{"formula": "gaseous Cu(OH)(iPr-amd)", "case": "name: (N,N'-diisopropylacetamidinato)(hydroxo)copper", "xc": "G0W0@ωB97X-D3(BJ)//ωB97X-D3(BJ)", "remark": "not checked against measurements", "binding energy of occupied level 43 (counted from the highest, with levels of like energy grouped) [eV]": 16.4, "binding energy of occupied level 44 (counted from the highest, with levels of like energy grouped) [eV]": 16.8, "binding energy of occupied level 45 (counted from the highest, with levels of like energy grouped) [eV]": 16.9, "binding energy of occupied level 46 (counted from the highest, with levels of like energy grouped) [eV]": 17.6, "binding energy of occupied level 47 (counted from the highest, with levels of like energy grouped) [eV]": 18.9, "binding energy of occupied level 48 (counted from the highest, with levels of like energy grouped) [eV]": 20.3}